The O_C–Ga_Si center in 4H-silicon carbide (ground-state configuration in each charge state) was studied in HSE (remark: its two charges lie on unlike sites or axes; not checked against measurements), where its transition level above valence band (+1/0) equals 2.70 eV, its pressure coefficient of the transition level's height above the valence band (+1/0) equals 17 meV/GPa and its pressure coefficient of the transition level's depth below the conduction band (+1/0) equals -14 meV/GPa.
Within HSE, Ti_In in ordered In0.25Al0.75As (space group P-43m) (ordered phase of the alloy) (remark: less sure for a partly filled d or f shell; this method missed its lab check) is found to have a transition level above valence band (+1/0) of 0.56 eV, a transition level below conduction band (+1/0) of 1.59 eV, a transition level above valence band (0/-1) of 1.57 eV and a transition level below conduction band (0/-1) of 0.59 eV.
Mn_i in hafnon (hafnium silicate) was studied in r2SCAN with HSE06 band edges (remark: a lower state may be missing; less sure for a partly filled d or f shell; the host's gap may be too narrow), where its transition level above valence band (+2/+1) equals 4.15 eV and its transition level below conduction band (+2/+1) equals 3.09 eV.
Interstitial W in Zn4SeS3 (space group P-43m) (an ordered alloy) was studied in r2SCAN with HSE06 band edges (remark: a lower state may be missing; spin-orbit coupling matters here, and is left out; less sure for a partly filled d or f shell; the host's gap may be too narrow), where its transition level above valence band (+2/+1) equals 1.70 eV, its transition level below conduction band (+2/+1) equals 1.33 eV, its transition level above valence band (+1/0) equals 2.45 eV, its transition level below conduction band (+1/0) equals 0.59 eV, its transition level above valence band (0/-1) equals 2.74 eV and its transition level below conduction band (0/-1) equals 0.29 eV.
Within DD-RSH-CAM, Ir_Al in ordered Ga0.875Al0.125As (space group F-43m) (ordered phase of the alloy) (remark: spin-orbit coupling matters here, and is left out; less sure for a partly filled d or f shell; a charge may not be stable) is found to have a transition level above valence band (-1/-2) of 1.51 eV and a transition level below conduction band (-1/-2) of 0.19 eV.
The v_Be–v_Be center in alpha-beryllium oxide (ground-state configuration in each charge state) was studied in DD-r2SCAN (remark: the spin is unsure; not checked against measurements), where its transition level above valence band (0/-1) equals 2.62 eV, its pressure coefficient of the transition level's height above the valence band (0/-1) equals 4 meV/GPa and its pressure coefficient of the transition level's depth below the conduction band (0/-1) equals 47 meV/GPa.
Within HSE, the v_Zn–Cu_Zn center in wurtzite zinc oxide (space group P63mc) (net spin moment: 3 μB for charge 0, 2 μB for charge -1) is found to have a transition level above valence band (0/-1) of 0.77 eV and a transition level below conduction band (0/-1) of 1.78 eV.
Pt on Li's site in ferroelectric LiNbO3 (space group R3c) was studied in r2SCAN with HSE06 band edges (remark: spin-orbit coupling matters here, and is left out; less sure for a partly filled d or f shell; an unsure finite-size correction; the carriers may be the host's own; a charge may not be stable; the host's gap is unsure), where its transition level above valence band (+5/+4) equals 0.74 eV and its transition level below conduction band (+5/+4) equals 4.29 eV.
Within r2SCAN+rVV10 with HSE06 band edges, Sc_Sb in stibnite antimony sulfide (Wyckoff position 4c, coordinated by 5 S at an average distance of 2.70 Å) (remark: less sure for a partly filled d or f shell) is found to have a transition level above valence band (+2/0) of 0.41 eV, a transition level below conduction band (+2/0) of 1.42 eV, a transition level above valence band (0/-2) of 1.44 eV and a transition level below conduction band (0/-2) of 0.39 eV.
Within HSE, the v_O–N_O center in monoclinic hafnia (space group P21/c) (O sites: CN = 3 to Hf, d_avg = 2.08 Å, and CN = 3 to Hf, d_avg = 2.08 Å, M = 0 μB (q = +3), 1 μB (q = +2), metastable at q = +2) (remark: one charge is never the lowest (negative U)) is found to have a transition level above valence band (+3/+2) of 3.73 eV and a transition level below conduction band (+3/+2) of 1.99 eV.
Within HSE, the Se_Si–Au_Si center in diamond cubic silicon (ground-state configuration in each charge state) is found to have a transition level above valence band (0/-1) of 0.98 eV, a pressure coefficient of the transition level's height above the valence band (0/-1) of -3 meV/GPa and a pressure coefficient of the transition level's depth below the conduction band (0/-1) of -15 meV/GPa.
interstitial Co in amorphous Nb2O5 (average of the lowest-energy sites of the cells) was studied in PBEsol on r2SCAN geometries (remark: not checked against measurements; a learned potential made the glass; charge or spin leaves the guest in some cells; an electronic state is unsure), where its transition level above valence band (+1/0) equals 2.19 eV.
Within HSE, the v_O–F_O center in alpha-quartz silica (space group P3221) (spin magnetic moments of 0 and 1 μB in charge states +3 and +2, respectively, metastable in charge state +2) (remark: one charge is never the lowest (negative U); the pair isn't bound at some charges; an unsure charge correction) is found to have a transition level above valence band (+3/+2) of 3.23 eV and a transition level below conduction band (+3/+2) of 4.59 eV.
Interstitial N in MgZnSe2 (space group P-4m2) (an ordered alloy) was studied in G0W0@r2SCAN + r2SCAN+rVV10 relaxation energies (remark: a lower state may be missing; the host's gap may be too narrow; not converged with the cell's size; not checked against measurements), where its transition level above valence band (0/-1) equals 1.83 eV.
an adatom of Ti on free-standing monolayer MoS2 (2H) under 2% biaxial compression was studied in dielectric-dependent range-separated hybrid r2SCAN (remark: the same atoms are lower as another defect; such values missed their lab check), where its transition level above valence band (+1/0) equals 1.76 eV, its transition level below conduction band (+1/0) equals 1.25 eV, its transition level relative to the vacuum level (+1/0) equals -4.81 eV, its transition level above valence band (0/-1) equals 2.65 eV, its transition level below conduction band (0/-1) equals 0.36 eV and its transition level relative to the vacuum level (0/-1) equals -3.92 eV.
The Ti_Si–C_Si center in β-silicon nitride (space group P63/m) (ground-state configuration in each charge state) was studied in HSE (remark: its two charges lie on unlike sites or axes; not checked against measurements), where its transition level above valence band (+1/0) equals 0.74 eV, its pressure coefficient of the transition level's height above the valence band (+1/0) equals -42 meV/GPa and its pressure coefficient of the transition level's depth below the conduction band (+1/0) equals 56 meV/GPa.
Within r²SCAN, interstitial Sb in amorphous La2O3 (average of the lowest-energy sites of the cells) (remark: not checked against measurements; a learned potential made the glass) is found to have a transition level above valence band (+3/-1) of 2.25 eV.
Within HSE, the N_O–Ga_Mg center in B1 magnesium oxide (ground-state configuration in each charge state) (remark: the pair may not be bound; not checked against measurements) is found to have a transition level above valence band (+2/+1) of 0.38 eV, a pressure coefficient of the transition level's height above the valence band (+2/+1) of -21 meV/GPa and a pressure coefficient of the transition level's depth below the conduction band (+2/+1) of 85 meV/GPa.
Within r2SCAN with HSE06 band edges, Ta on Si's site in Si2CN4 (space group Aea2) (remark: spin-orbit coupling matters here, and is left out; less sure for a partly filled d or f shell; a charge may not be stable; an unsure finite-size correction; the carriers may be the host's own; the host's gap may be too narrow; this method missed its lab check) is found to have a transition level above valence band (-2/-3) of 5.68 eV and a transition level below conduction band (-2/-3) of 0.09 eV.
Within HSE, Hg on Ge's site in rutile GeO2 (space group P42/mnm) (net spin 0 μB at charge +2 and 1 μB at charge +1) is found to have a transition level above valence band (+2/+1) of 0.05 eV and a transition level below conduction band (+2/+1) of 3.73 eV.
Within r2SCAN with HSE06 band edges, Si_Se in ordered Mg0.25Zn0.75Se (space group P-43m) (ordered phase of the alloy) (remark: an unsure finite-size correction; the host's gap may be too narrow) is found to have a transition level above valence band (+4/+2) of 0.54 eV and a transition level below conduction band (+4/+2) of 2.10 eV.
S on As's site in luzonite Ga3AlAs4 (space group P-43m) (an ordered alloy) was studied in HSE06 + a hydrogenic model with r2SCAN's band mass (remark: this method missed its lab check), where its transition level above valence band (+1/0) equals 1.67 eV and its transition level below conduction band (+1/0) equals 0.00 eV.
In_Sn in rutile tin dioxide (space group P42/mnm) (net spin moment: 2 μB for charge +1, 1 μB for charge 0) was studied in DD-r2SCAN, where its transition level above valence band (+1/0) equals 0.93 eV and its transition level below conduction band (+1/0) equals 3.05 eV.
Within G0W0@r2SCAN + r2SCAN relaxation energies, interstitial B in GaAl3P4 (space group P-43m) (an ordered alloy) (remark: a lower state may be missing; a charge may not be stable; not converged with the cell's size; not checked against measurements) is found to have a transition level above valence band (+1/0) of 1.94 eV and a transition level above valence band (0/-1) of 2.09 eV.
Pd on Al's site in wurtzite AlN (space group P63mc) (net spin 2 μB at charge -1 and 1 μB at charge -2) was studied in DD-r2SCAN, where its transition level above valence band (-1/-2) equals 4.05 eV and its transition level below conduction band (-1/-2) equals 2.60 eV.
Within DD-r2SCAN, Cd on Ga's site next to Zn on Ga's site in zinc-blende GaP (space group F-43m) (in its lowest form at each charge) (remark: not checked against measurements) is found to have a transition level above valence band (0/-1) of 0.14 eV, a pressure coefficient of the transition level's height above the valence band (0/-1) of 3 meV/GPa and a pressure coefficient of the transition level's depth below the conduction band (0/-1) of -20 meV/GPa.
Within HSE, Cl_Se in 2H-tungsten diselenide (net spin moment: 0 μB for charge +1, 1 μB for charge 0) is found to have a transition level above valence band (+1/0) of 1.23 eV and a transition level below conduction band (+1/0) of 0.20 eV.
Ti-site vanadium in tetragonal STO (space group I4/mcm) (net spin moment: 0 μB for charge +1, 1 μB for charge 0) was studied in HSE (remark: depends on the cell's size; may include a distortion of the host itself), where its transition level above valence band (+1/0) equals 1.94 eV and its transition level below conduction band (+1/0) equals 1.41 eV.
Within r2SCAN with HSE06 band edges, Ag on Zr's site in ZrO2 (space group P42/nmc) (remark: less sure for a partly filled d or f shell; the host's gap may be too narrow) is found to have a transition level above valence band (+1/-1) of 1.63 eV and a transition level below conduction band (+1/-1) of 4.08 eV.
Within DD-r2SCAN, Re_In in bixbyite indium(III) oxide (In site in a shell of 6 O, mean radius 2.19 Å, charge states +3 and +2 with net moments of 1 μB and 2 μB respectively) is found to have a transition level above valence band (+3/+2) of 1.87 eV and a transition level below conduction band (+3/+2) of 1.65 eV.
Within DD-r2SCAN, a vacancy of Si in ZrSiO4 (space group I41/amd) (net spin 1 μB at charge -3 and 0 μB at charge -4) (remark: one charge is never the lowest (negative U)) is found to have a transition level above valence band (-3/-4) of 3.58 eV and a transition level below conduction band (-3/-4) of 4.10 eV.
A vacancy of Hf in HfZrO4 (space group Pc) (net spin 1 μB at charge -3 and 0 μB at charge -4) was studied in r²SCAN (remark: one charge is never the lowest (negative U); this method missed its lab check), where its transition level above valence band (-3/-4) equals 0.99 eV and its transition level below conduction band (-3/-4) equals 3.48 eV.